Crystal  System  Theory  Remark  Result
atomic O adsorbed on Mo(110) precovered with 8.0 O per nm²  1.12 nm² cell  rev-vdW-DF2  this method missed its lab check on clean surfaces  ΔEf [H2O(g)/H2(g) reference] -1.36 eV; weakening of adsorption relative to the clean surface (positive if weaker) 0.47 eV
H2 interstitial in melt-quenched amorphous InGaZnO4 (quench rate: 270 K/ps)  avg. of sites next to voids, EC − EF = 0, ref. H2(g)  DD-PBE0  a learned potential made the glass; not checked against measurements  defect formation energy (DFE) for q = 0, H2 in molecular form 0.15 eV
CHCHCHC* on Ru(0001)  -  optB88-vdW//rev-vdW-DF2  the same calculation in rev-vdW-DF2 missed its lab check  ΔEf [CH4(g)/H2(g) reference] 3.21 eV
OH adsorbed on Ir(111) precovered with 1.9 (EtCp) per nm²  1.61 nm² cell  rev-vdW-DF2  this method missed its lab check on clean surfaces  ΔEf [H2O(g)/H2(g) reference] 0.15 eV